Simulation summary

At the r2SCAN meta-GGA level, Mg₂IrAl₃ in R3̄m shows a mean Bader charge on magnesium atoms of 1.59 e, a mean Bader charge on iridium atoms of -5.40 e and a mean Bader charge on aluminum atoms of 0.74 e. At the r2SCAN meta-GGA level, Nd₃GaO₆ in Cmc2₁ shows a mean Bader charge on neodymium atoms of 2.20 e, a mean Bader charge on gallium atoms of 1.84 e and a mean Bader charge on oxygen atoms of -1.41 e. At the r2SCAN meta-GGA level, FeCo₂AlC in P4/mmm shows a mean Bader charge on iron atoms of 0.01 e, a mean Bader charge on cobalt atoms of -0.20 e, a mean Bader charge on aluminum atoms of 1.62 e and a mean Bader charge on carbon atoms of -1.23 e. According to r2SCAN+U, Tl₃MgNi₂F₉ in P3̄m1 has a mean Bader charge on thallium atoms of 0.88 e, a mean Bader charge on magnesium atoms of 1.80 e, a mean Bader charge on nickel atoms of 1.50 e and a mean Bader charge on fluorine atoms of -0.83 e. According to r2SCAN+rVV10, Na₂GaAlSe₄ in I4̄ has a mean Bader charge on sodium atoms of 0.86 e, a mean Bader charge on gallium atoms of 1.12 e, a mean Bader charge on aluminum atoms of 2.24 e and a mean Bader charge on selenium atoms of -1.27 e. At the r2SCAN meta-GGA level, Dy₅Au₂Bi in I4/mcm shows a mean Bader charge on dysprosium atoms of 1.32 e, a mean Bader charge on gold atoms of -2.29 e and a mean Bader charge on bismuth atoms of -1.94 e. According to r2SCAN+rVV10, LaInPo2 in Amm2 has a mean Bader charge on lanthanum atoms of 1.56 e, a mean Bader charge on indium atoms of 0.24 e and a mean Bader charge on polonium atoms of -0.90 e. At the r2SCAN+rVV10 level, K3AuI2 in Immm shows a mean Bader charge on potassium atoms of 0.82 e, a mean Bader charge on gold atoms of -0.82 e and a mean Bader charge on iodine atoms of -0.82 e.